When Zn4TeSeS2 [Cm] is calculated with DFT-PBEsol, the effective mass of electrons is 0.13 m_e.

When rhombohedral Al<sub>2</sub>CS [R3m] ((0001) in-plane biaxial strain of -1.2%) is calculated with DFT-PBEsol, the effective mass of electrons is 0.31 m_e.

We ran DFT-PBE on monoclinic ordered Ba<sub>0.5</sub>Sr<sub>0.5</sub>Hf<sub>0.5</sub>Zr<sub>0.5</sub>O<sub>3</sub> [P2/m] (under 6 GPa) and found that its effective mass of electrons is 0.51 m_e.

We ran DFT-PBEsol on MgAl2HfO6 [P4/mmm] and found that its effective mass of electrons is 0.35 m_e.